Computed values

When diffusion of the interstitial B along the Σ9 (221)[1-10] symmetric tilt grain boundary in CsCl-type NiAl is calculated with RPBE (remark: not checked against measurements; some host atoms leave their sites in the lowest form), the segregation energy from the same defect in bulk NiAl (negative if bound) is -1.66 eV.